α-alumina (space group R-3c), palladium replacing aluminum (Pd_Al), charge +1, atom: O with 3 Al at 1.89 to 2.04 Å and 1 Pd at 1.99 Å, 2.0 Å from the defect by HSE06 ΔSCF on r2SCAN geometries (remark: such values missed their lab check) -> E_B(O 1s) − E_B(O 1s, perfect crystal) 0.83 eV